Simulation summary

[r²SCAN+rVV10] clean GaAs (110) facet, reaction AsH3(g) → AsH2* + H* (dissociative adsorption; AsH2 goes to the Ga atom and H to the As atom) at two top atoms that face each other across a trough (bare Ga and bare As), in-plane supercell area 1.35 nm²: bond distance of the new As-Ga bond in the product state = 2.45 Å, bond distance of the new H-As bond in the product state = 1.51 Å